hexagonal TaWSe4 in P-6m2 by PBE+D3(BJ) -> formation energy -0.67 eV atom⁻¹
cubic Cd3P2 in Pn-3m by DFT-PBEsol -> formation energy 0.16 eV atom⁻¹; vs experimental value: Cd3P2 (P42/nmc): formation enthalpy -100.9 kJ/mol (298 K)
cubic CaLaMn2O6 in Fm-3m by DFT-PBEsol -> formation energy -2.57 eV atom⁻¹
ferroelectric LiTaO3 in R3c by TPSS (remark: doubtful: it includes the strain energy of another functional's geometry) -> formation energy -2.71 eV atom⁻¹; vs experimental value: formation enthalpy -2.9418 eV/atom (hexagonal, 298 K)
cubic Cs3GdCl6 in Fm-3m by PBE+U -> formation energy -2.51 eV atom⁻¹
Cd2BiI, 2D slab by PBE+D3(BJ) (remark: doubtful: it includes the strain energy of another functional's geometry) -> formation energy -0.06 eV atom⁻¹
tetragonal Co2IrPd2Si5 in P4mm by DFT-PBEsol -> formation energy -0.41 eV atom⁻¹
trigonal InGa2N3 in P3m1 by MACE-MPA-0+D3(BJ) (machine-learned potential) -> formation energy -0.37 eV atom⁻¹
MgIr2O4 in Fd-3m by DFT-r2SCAN -> formation energy -1.22 eV atom⁻¹
monoclinic In2Al5PAs6 in Cm by PET-OMAD-S+D3(BJ) (machine-learned potential) -> formation energy -0.30 eV atom⁻¹
rhombohedral Zn6SSe5 in R3 by DFT-r2SCAN -> formation energy -0.86 eV atom⁻¹
monoclinic HfNbNO3 in P2_1 by SCAN (remark: doubtful: it includes the strain energy of another functional's geometry) -> formation energy -2.84 eV atom⁻¹
FePd in Pm-3m by DFT-PBEsol (remark: not the ground state) -> formation energy 0.11 eV atom⁻¹
CoAl in Imma by MACE-MPA-0 (machine-learned potential) -> formation energy -0.27 eV atom⁻¹; vs experimental value: CoAl (Pm-3m): formation enthalpy -26 kcal/mol (298 K)
hexagonal GeZnSSe in P-6m2 by PET-MAD-S 1.6 (machine-learned potential) (remark: doubtful: it includes the strain energy of another functional's geometry) -> formation energy -0.43 eV atom⁻¹
trigonal Mg2CdZnO4 in P3m1, P3m1 atomic arrangement with 30% mixed pairs by SevenNet-0 (machine-learned potential) -> formation energy -1.92 eV atom⁻¹
Ni2NCl in P42 by SevenNet-l3i5 (machine-learned potential) -> formation energy 0.15 eV atom⁻¹
monoclinic HfZrO4 in C2/m by DFT-PBEsol (remark: doubtful: it includes the strain energy of another functional's geometry) -> formation energy -3.46 eV atom⁻¹
cubic GeSe by SevenNet-0 (machine-learned potential) -> formation energy -0.20 eV atom⁻¹; vs experimental value: GeSe (Pnma): formation enthalpy -50.3 kJ/mol, or -0.261 eV/atom (298.15 K, fluorine combustion calorimetry)
tetragonal Mg4CdS5 in I-4m2 by vdW-DF-C09 -> formation energy -1.46 eV atom⁻¹
ZrTiSiGe in Pmmm by DFT-PBEsol -> formation energy -0.59 eV atom⁻¹
LiMn2InTe4 in I-42m by DFT-PBEsol (remark: doubtful: it includes the strain energy of another functional's geometry) -> formation energy -0.24 eV atom⁻¹
Pb2TiCrO6 in P4/mmm by DFT-PBE -> formation energy -1.91 eV atom⁻¹
tetragonal Rb5PH2 in P4/mmm by PBE+D3(BJ) -> formation energy -0.13 eV atom⁻¹